First-principles data

the reaction N2H4* → 2 NH2* on Ru(0001) precovered with 2.9 tmm per nm², 1.02 nm² cell, tmm: trimethylenemethane; harmonic transition-state theory on RPBE//rev-vdW-DF2; base-10 logarithm of the per-site reverse rate constant in s⁻¹ at 300 °C and unit coverages: -5.3
the reaction Zn(C2H5)2F* + RhF5* → Rh(C2H5)F5* + Zn(C2H5)F* on Rh(111); harmonic transition-state theory on rev-vdW-DF2 (remark: this method missed its lab check on barriers; only an estimate, as no saddle converged; a reactant or product has no intact minimum; further bonds break past the saddle); base-10 logarithm of the per-site reverse rate constant in s⁻¹ at 300 °C and unit coverages: 8.9